r²SCAN gives EuOsSi2 (P21/m) a bulk modulus of 123 GPa.

r2SCAN+rVV10 gives a Ti(0001)/KBr(001) stack a spacing of 2.22 Å.

r2SCAN+rVV10 with HSE06 band edges predicts that the cubic Si(100)/cubic BaO(100) interface has a valence offset (film less substrate) of 2.41 eV and a conduction offset (film less substrate) of 0.294 eV.

r2SCAN+rVV10 gives Lu(SeO$_3$)F (P2$_1$/m) a formation energy of -2.6 eV/atom.

r2SCAN+rVV10 gives orthorhombic Y$_3$TaO$_7$(100)/cubic InP(110) a work of separation of 0.954 J/m², a shortest distance across of 2.18 Å and an interface dipole of -1.92 eV.

r2SCAN+rVV10 predicts that Fm-3m Au(111) on Pm-3n Nb3Te(111) has a work of separation of 3.28 J/m², a shortest distance across of 2.77 Å and a contact potential of 1.75 eV.

r2SCAN+rVV10 gives hexagonal KSnAs(10$\bar{1}$0)/zinc-blende ZnTe(110) a work of separation of 0.450 J/m², a shortest distance across of 2.51 Å and an interface dipole of -0.628 eV.

r2SCAN+rVV10 predicts that body-centered tetragonal In(001)/CsCl-type PrCd(110) has a work of separation of 1.73 J/m², a shortest distance across of 3.09 Å and a contact potential of 0.531 eV.

r²SCAN predicts that the (102) face of EuRuSi$_2$ (P2$_1$/m) has a work function of 3.9 eV.

r2SCAN+rVV10 predicts that rhombohedral PdCoO$_2$(01$\bar{1}$2)/cubic CdTe(110), fit 2 (remark: this method failed a lab check: work of separation) has a work of separation of 0.573 J/m².

r2SCAN+rVV10 with HSE06 band edges gives a fcc Au(100) contact to trigonal Pr$_2$O$_2$Se(0001) (remark: this method failed a lab check: a barrier's change between two metals on one substrate; 4f levels left out) an electron barrier of 2.03 eV and a hole barrier of 0.976 eV.

r2SCAN+rVV10 predicts that CsCl-type ThTe(110)/rock-salt MgO(100) has a shortest distance across of 2.43 Å and an interface dipole of 0.966 eV.